DFT results

At the r2SCAN+rVV10 level, Mn2In2O7 (Fd-3m) shows a maximum local magnetic moment of 2.54 μB, a magnetization of 0.61 T and an energy by which FM order is favored over the best competing order of 9 meV per magnetic atom. At the r2SCAN+rVV10 level, Li2SiO3 (lithium metasilicate) (Cmc21) shows a bulk elastic modulus of 86 GPa.